Rb4V3F10 [I4/mmm] by r²SCAN+U -> magnetic moment per atom 0.0 μ_B/atom
MnOF [R-3m] by r²SCAN+U -> unsigned quadrupole coupling constant (QCC) of O 2.70 MHz, O NQR frequency ν_NQR (highest line) 0.809 MHz, principal EFG component V_zz at the F site 7.09 ×10²¹ V/m², F-site field-gradient asymmetry parameter 0.00
Sr2HgNpO6 [C2/m] by DFT-r2SCAN -> electron effective mass 1.80 m₀
KNaTeCl6 [P312] by r²SCAN+rVV10 -> number of electrons in occupied 3p states per K atom 6.0, barycentre of the filled part of the K 3p band referenced to the valence band edge E_v -11.74 eV, number of electrons in occupied 5s states per Te atom 2.0, barycentre of the filled part of the Te 5s band referenced to the valence band edge E_v -10.30 eV, number of electrons in occupied 5p states per Te atom 2.5, number of electrons in occupied 3p states per Cl atom 5.5
Tl2AgCaCl5 [Cmc21] by r²SCAN+rVV10 -> atomic volume 27 A^3/atom
LaIrCd [Cmcm] by DFT-r2SCAN -> smallest iridium–iridium separation d_min 2.71 Å, Ir–Cd nearest-neighbor distance 2.80 Å, La–Ir nearest-neighbor distance 2.96 Å
Hf6Co5Ru [Immm] by DFT-r2SCAN -> free-carrier plasma frequency 3.59 eV, rms Fermi velocity ⟨v_F²⟩^(1/2) 4.30 ×10⁵ m/s, ρ·λ 17.6 ×10⁻¹⁶ Ω m², minimum plasma frequency 3.26 eV, highest plasma frequency ω_p in any direction 3.85 eV, resistivity–mean free path product along the best axis 15.4 ×10⁻¹⁶ Ω m²
Li3Rh3GeO8 [R-3m] by DFT-r2SCAN -> electron effective mass in the ab plane 0.87 m₀, c-axis electron effective mass 3.0 m₀